Simulation summary

When Ga4SeS3 [P3m1] (+1.6% biaxial strain in the (0001) plane) is calculated with PBE+D3(BJ), the strain normal to the (0001) plane is -0.900 %.